crystal; symmetry; case; measured; theory; remark; formation energy [eV per atom]
Sc4YN5; R-3m; -; -; PET-OMAD-S (machine-learned potential); -; -2.02
AgCu2Sn; Pmmn, no. 59; -; -; PET-OMat-S (machine-learned potential); -; 0.04
Sr2HfZrO6; P4/mcc, no. 124; -; -; MACE-MPA-0 (machine-learned potential); -; -3.47
Fe3CoPt4; C2/m; -; -; PET-OMat-S (machine-learned potential); -; -0.21
tapiolite FeTa2O6; -; spins ferromagnetic; -; r2SCAN; -; -2.76
W2MoCrN4; P-3m1, no. 164; -; -; MACE-MPA-0 (machine-learned potential); -; -0.35
HgBa2CdO4; P4/mmm, no. 123; -; -; RPBE; doubtful: it includes the strain energy of another functional's geometry; -1.59
YAl5N6; R32, no. 155; -; -; LAK; doubtful: it includes the strain energy of another functional's geometry; -1.39
ZrMoCS; P-6m2, no. 187; P-6m2 order with 0% unlike pairs; -; PBEsol; -; -0.85
CaF2; Pmc2_1, no. 26; -; CaF2 (Fm-3m): formation enthalpy -1220 kJ/mol (298 K); PBE+D3(BJ); doubtful: it includes the strain energy of another functional's geometry; -3.81
MgAg2; Fd-3m, no. 227; -; -; PET-OMat-S (machine-learned potential); -; -0.08
Na2CaSe2; Ibam, no. 72; -; -; PBEsol; -; -1.27